Computed values

[DFT (LDA)] Ge₂SbBiTe₅ (space group P3m1): calculated Eg (direct) = 0.378 eV
[DFT-PBEsol] Zn10SSe8Te (space group Cm), -3% biaxial strain in the (001) plane: mean atomic volume = 21.8 Å³ per atom